GeSi3O8 (Fmm2, orthorhombic) / r2SCAN+D3(BJ) / theoretical band gap: 5.56 eV
RbPb2PBr2 (P-6m2, hexagonal), (0001) biaxial strain, ε = -1% / RPBE / strain energy: 1.046 meV per atom / mean in-plane stress σ_∥ (positive = tensile): -0.491 GPa
LiPt6Zn (P4/mmm, tetragonal) / PET-OMAD-S (machine-learned potential) / atomic volume: 14.2 Å3/atom
zinc blende copper(I) bromide / HSE / theoretical minimum vertical band gap: 2.135 eV; vs experiment: band gap = 3.0 eV (approximate)